Calculated properties

amorphous InGaZnO4 of low density (5.24 g/cm³), Zn atom (bonded to 5 O; to 4 O without the defect; 2.72 Å from the defect) at interstitial H (charge +1; as a hydroxyl; nearest metals Ga at 2.5 Å, Zn at 2.7 Å, In at 2.9 Å, Ga at 3.0 Å and In at 3.0 Å); r2SCAN (remark: such values missed their lab check; a learned potential made the glass; the sign means little, as η is near 1); quadrupole coupling C_Q of ⁶⁷Zn: -39.5 MHz; field-gradient asymmetry η: 0.97